the C-for-O substitution in the near-interface region of an a-Al2O3/bixbyite In2O3(001) stack (0.4 Å into the amorphous Al2O3 from interface 1) was studied in HSE06 (remark: one site in one model; one charge is only metastable; includes a wider rearrangement of the stack; this method missed its lab check), where its charge-transition level (+4/+3) above the valence band edge of bixbyite In2O3 equals 3.34 eV, its charge-transition level (+4/-2) above the valence band edge of bixbyite In2O3 equals 2.87 eV, its charge-transition level (+3/+2) above the valence band edge of bixbyite In2O3 equals 2.75 eV, its charge-transition level (+2/+1) above the valence band edge of bixbyite In2O3 equals 2.84 eV, its charge-transition level (+1/0) above the valence band edge of bixbyite In2O3 equals 3.24 eV and its charge-transition level (0/-1) above the valence band edge of bixbyite In2O3 equals 2.67 eV.